Calculated properties

crystal	space group	functional	result
YTa$_3$O$_9$	P2$_1$/m	DD-r²SCANH with spin-orbit coupling	energy by which the lowest direct gap exceeds the band gap with the DD-r2SCANH functional 0.14 eV
CaZrGe$_2$O$_7$	C2/c	r2SCAN meta-GGA	atomic volume 13.5 A^3/atom